First-principles data

monoclinic hafnium oxide, S_O–Ti_Hf, charge state 0, at the O site coordinated by 4 Hf at 2.14–2.25 Å / r²SCAN (remark: such values missed their lab check) / ΔE_B(O 1s) w.r.t. perfect bulk (initial-state approx., 1 atom, 2.1 Å from defect center): 0.31 eV / initial-state O 1s ΔBE referenced to the defect-free host (1 atom, distance to defect center 2.4 Å, algebraic minimum over 2 nonequivalent sites at that distance): -0.32 eV / initial-state O 1s core-level binding energy shift relative to the pristine crystal for an atom 2.4 Å from the defect center (higher value of 2 inequivalent site types at that distance): 0.71 eV / ΔE_B(O 1s) w.r.t. perfect bulk (initial-state approx., 1 atom, 2.5 Å from defect center): -0.67 eV / ΔE_B(O 1s) w.r.t. perfect bulk (initial-state approx., 1 atom, 2.6 Å from defect center): 0.17 eV / ΔE_B(O 1s) w.r.t. perfect bulk (initial-state approx., 1 atom, 3.0 Å from defect center): 0.58 eV
monoclinic ZrO2 (P21/c), Ta on Zr's site next to a vacancy of O, charge -3, on the O site with 3 Zr at 2.05 to 2.16 Å / r²SCAN (remark: such values missed their lab check) / ΔE_B(O 1s) w.r.t. perfect bulk (initial-state approx., 1 atom, 2.2 Å from defect center): -0.32 eV / initial-state O 1s ΔBE referenced to the defect-free host (1 atom, distance to defect center 2.3 Å, algebraic minimum over 2 nonequivalent sites at that distance): -0.50 eV / initial-state O 1s core-level binding energy shift relative to the pristine crystal for an atom 2.3 Å from the defect center (higher value of 2 inequivalent site types at that distance): -0.31 eV / ΔE_B(O 1s) w.r.t. perfect bulk (initial-state approx., 1 atom, 2.5 Å from defect center): -0.33 eV / ΔE_B(O 1s) w.r.t. perfect bulk (initial-state approx., 1 atom, 3.0 Å from defect center): -0.48 eV / ΔE_B(O 1s) w.r.t. perfect bulk (initial-state approx., 1 atom, 3.2 Å from defect center): -0.38 eV
alpha-Al2O3 (R-3c), Ge on Al's site next to Mg on Al's site, charge 0 / r²SCAN (remark: such values missed their lab check) / O 1s ΔBE (initial state, defective minus perfect crystal, 3-atom average at 1.5 Å from the defect center): 0.22 eV / mean O 1s BE shift vs. defect-free bulk in the initial-state approximation (3 atoms 2.8 Å from the defect centre, lower-valued of 2 groups at this distance): -0.62 eV / oxygen 1s initial-state chemical shift in binding energy, referenced to the perfect lattice and averaged over the 3 atoms in the higher-valued of 2 distinct sets lying 2.8 Å from the centre of the defect: 0.69 eV
hexagonal lanthanum oxide, Zr_La–V_La, charge state -2 / r²SCAN (remark: such values missed their lab check) / ΔE_B(O 1s) w.r.t. perfect bulk (initial-state approx., 1 atom, 1.4 Å from defect center): -0.12 eV / ΔE_B(O 1s) w.r.t. perfect bulk (initial-state approx., 1 atom, 1.9 Å from defect center): -0.23 eV / ΔE_B(O 1s) w.r.t. perfect bulk (initial-state approx., 1 atom, 3.0 Å from defect center): 0.04 eV / initial-state O 1s ΔBE referenced to the defect-free host (1 atom, distance to defect center 3.1 Å, algebraic minimum over 2 nonequivalent sites at that distance): -0.48 eV / initial-state O 1s core-level binding energy shift relative to the pristine crystal for an atom 3.1 Å from the defect center (higher value of 2 inequivalent site types at that distance): 0.06 eV / ΔE_B(O 1s) w.r.t. perfect bulk (initial-state approx., 1 atom, 3.6 Å from defect center): -0.45 eV
HfSiO4 (I41/amd), P on Si's site next to Si on Hf's site, charge +1 / r²SCAN (remark: such values missed their lab check) / O 1s ΔBE (initial state, defective minus perfect crystal, 2-atom average at 1.6 Å from the defect center): 0.43 eV / ΔE_B(O 1s) w.r.t. perfect bulk (initial-state approx., 1 atom, 1.9 Å from defect center): 0.95 eV / ΔE_B(O 1s) w.r.t. perfect bulk (initial-state approx., 1 atom, 2.3 Å from defect center): -0.30 eV / O 1s ΔBE (initial state, defective minus perfect crystal, 2-atom average at 2.4 Å from the defect center): 0.96 eV / ΔE_B(O 1s) w.r.t. perfect bulk (initial-state approx., 1 atom, 3.0 Å from defect center): 0.91 eV / ΔE_B(O 1s) w.r.t. perfect bulk (initial-state approx., 1 atom, 3.1 Å from defect center): 0.92 eV
HZO (HfZrO4) (Pc, #7), N_O–Sr_Hf, -1 charge state, polar o-phase, Hf and Zr ordered on alternate (001) planes, O site with O–Hf = 2.12–2.24 Å (×2) and O–Zr = 2.15–2.26 Å (×2) / r²SCAN (remark: such values missed their lab check) / ΔE_B(O 1s) w.r.t. perfect bulk (initial-state approx., 1 atom, 2.3 Å from defect center): -0.28 eV / ΔE_B(O 1s) w.r.t. perfect bulk (initial-state approx., 1 atom, 2.4 Å from defect center): -0.51 eV / initial-state O 1s ΔBE referenced to the defect-free host (1 atom, distance to defect center 2.7 Å, algebraic minimum over 2 nonequivalent sites at that distance): -0.51 eV / initial-state O 1s core-level binding energy shift relative to the pristine crystal for an atom 2.7 Å from the defect center (higher value of 2 inequivalent site types at that distance): 1.97 eV / ΔE_B(O 1s) w.r.t. perfect bulk (initial-state approx., 1 atom, 2.8 Å from defect center): 0.07 eV / initial-state O 1s ΔBE referenced to the defect-free host (1 atom, distance to defect center 3.0 Å, algebraic minimum over 2 nonequivalent sites at that distance): -0.61 eV